r2SCAN+rVV10 run on Ru(0001) (clean surface), reaction RuCp2 → C10H9Ru* + H* (by C-H scission; RuCp2 = bis(cyclopentadienyl)ruthenium) at a full inhibitor layer of ethanol (bound by EtOH → C2H5O* + ½ H2; 5.7 per nm²), 1.57 nm² periodic slab model (remark: not checked against measurements; the inhibitors move aside, over an unknown barrier) finished: adsorbed-product state energy with respect to the isolated reactants = -0.10 eV